First-principles data

* CV2 [Pbcn]: DFT (PBE) density of states within about 0.4 eV of the Fermi energy 0.629 states/eV per atom
* hexagonal GST-124 [R-3m, rhombohedral]: DFT (PBE) (remark: doubtful) density of states within about 0.2 eV of the Fermi energy 0.315 states/eV per atom
* Si2CGe [P-4m2], neutral Ge vacancy, 32-atom cell: DFT (PBEsol) density of states within about 0.4 eV of the Fermi energy 0.151 states/eV per atom
* hexagonal germanium oxide(0001) slab, 7.7 Å film: DFT (LDA) theoretical lowest direct bandgap 2.547 eV [observed: bulk GeO2 (hexagonal, quartz type, P3121): band gap 6.6 eV]
* Al4P3As [I212121]: PET-MAD-S 1.6+D3(BJ) (machine-learned potential) atomic volume 21 Å³/atom
* magnesium germanium nitride(11-20) slab [P3m1, trigonal], 9.7 Å film: HSE06@PBE valence band maximum below the vacuum level 5.8 eV
* Zr5Te4(110) slab [I4/m, tetragonal], 22.8 Å film: DFT (r2SCAN) surface energy σ 0.5 J m⁻²
* ordered Al0.25In0.75As0.25Sb0.75 [Amm2, orthorhombic]: DFT (PBEsol) E_form -0.1 eV/atom